DFT results

Crystal & System & Functional & Remark & Result \\
\hline
CH₃CH(CH₃)OH adsorbed on a (0001) ruthenium surface already carrying 1.9 ethylcyclopentadienyl ligands per square nanometer & periodic surface cell of 1.59 square nanometres & RPBE//rev-vdW-DF2 & the same calculation in rev-vdW-DF2 missed its lab check on clean surfaces; the clean surface's cell may differ in width & adsorption energy relative to that on the clean surface (positive = destabilized) 0.32 eV \\
HfO₂:La,Al (antipolar Pbca, La = 6.25% of cations, Al = 6.25% of cations, compensating V_O = 3.12% of O sites) & fully relaxed, single Hf₂₈La₂Al₂O₆₂ SQS & r2SCAN+rVV10 & not checked against measurements; the polar phase is strongly distorted & E − E_Pca2_1 -9.6 meV per formula unit \\
rock salt AlN with Y on 8.33% of the cation sites & stress-free, one quasi-random Al44Y4N48 cell & r2SCAN+rVV10 & this method missed its lab check & energy above the wurtzite phase 336.8 meV per formula unit \\
Au adatom on W(110) & not reacted with the substrate & r2SCAN+rVV10 & this method missed its lab check & energy released on adsorbing a free atom from vacuum (positive if exothermic) 4.21 eV \\
amorphous In-Ga-Zn oxide (In:Ga:Zn = 4:1:1) & In atom (bonded to 5 O; 3.21 Å from the defect) at an O vacancy holding two H (charge +2; as one H on metal and a hydroxyl; the missing O was bonded to 2 In, 1 Ga and 1 Zn; nearest metals In at 1.6 Å, Ga at 2.4 Å, In at 2.5 Å, Zn at 2.8 Å and In at 3.7 Å) & LAK on r2SCAN geometries & such values missed their lab check, which had only other elements; a learned potential made the glass & ¹¹⁵In quadrupolar coupling constant C_Q 283 MHz \\
amorphous In-Ga-Zn oxide (In:Ga:Zn = 5:1:6) & Zn atom (neighbours O at 1.93, 1.96, 2.16 and 2.30 Å; H at 1.65 Å; nearest metal Zn at 2.95 Å; 1.65 Å from the defect) at an O vacancy holding two H (charge +2; as one H on metal and a hydroxyl; the missing O was bonded to 1 In and 3 Zn; nearest metals Zn at 1.8 Å, In at 2.0 Å, Zn at 2.4 Å, Zn at 2.4 Å and In at 3.6 Å) & HSE06 on r2SCAN geometries & such values missed their lab check; a learned potential made the glass; includes a lasting rearrangement of the glass & C_Q (e²qQ/h) of ⁶⁷Zn -21.7 MHz; asymmetry ηQ of the quadrupole coupling tensor 0.30 \\
hydroxylated α-Al₂O₃(0001) surface with 15.3 bridging OH groups per nm² & F atom (in C5HF6O2, which has no bond to the surface; bonded to C; one of 6 alike) of reacted hexafluoroacetylacetone (enol) (split into C5HF6O2 (with no bond to the surface) and H (on O)), adsorption density 0.73 nm⁻² & r2SCAN ΔSCF on r2SCAN+rVV10 geometries & not checked against measurements; other products may be lower & F 1s XPS chemical shift from F in the 1.35 Å F–C bond of gas-phase hexafluoroacetylacetone (Hhfac) -1.91 eV; initial-state part of the F 1s shift (relative to F bonded to C in gaseous Hhfac, 1.35 Å from its heavy neighbour) -1.26 eV; final-state (screening) part of the F 1s shift (relative to F bonded to C in gaseous Hhfac, 1.35 Å from its heavy neighbour) -0.65 eV \\
amorphous SiO₂ bearing 4.1 OH groups per square nanometer & surface O atom (bonded to Si, and to Si of the adsorbate; 0.4 Å below the adsorbate-free surface's top heavy atom) beside the adsorbed product of the step O-H* + SiMe3Cl → O-SiMe3* + HCl, adsorption density 0.69 nm⁻² & r2SCAN+rVV10 & one small patch, and a learned potential made the glass; the surface is metastable, as it has a lower form; the product may have lower forms & d(O–Si) 1.59 angstrom; surface–adsorbate O–Si bond length 1.65 angstrom \\
gas-phase electron-impact dissociative ionization CH₂FCF₃ + e⁻ → F⁺ + CH₂FCF₂ + 2e⁻ & parent molecule: 1,1,1,2-tetrafluoroethane & ωB97M-V//ωB97X-D3(BJ) & - & 0 K thermochemical limit for the reaction 22.82 eV \\
surface reaction AlClF_ads → AlCl_ads + F_ads on CoAl(110), Al/Co termination & - & rev-vdW-DF2 & this method puts whole depositions too far uphill & reaction energy relative to isolated adsorbed species, without coadsorbate interactions 0.55 eV \\
GaN (gallium nitride) & Os on the Ga site (OsGa), net magnetization 1 μB (q = +2), 0 μB (q = +1) & HISS & such values missed their lab check & 0 K emission peak width (FWHM) for capture of a CBM electron by the +2 charge state 0.43 eV; luminescence band width at 0 K for capture of a hole by the defect with charge +1 0.40 eV \\
the reaction MoNCl3* → MoCl3* + N* on Mo/N-terminated β-Mo2N(001) & - & harmonic transition-state theory on optB88-vdW//rev-vdW-DF2 & the same calculation in rev-vdW-DF2 missed its lab check on barriers; a lower path, on which other bonds change too, may exist; a much lower path may exist & decadic logarithm of the forward rate coefficient in s⁻¹ at 200 °C -4.6; decadic logarithm of the forward rate coefficient in s⁻¹ at 300 °C -1.5; decadic logarithm of the forward rate coefficient in s⁻¹ at 400 °C 0.8; log10 of the site-normalized backward rate constant in s⁻¹ at unit coverages, 300 °C 1.2 \\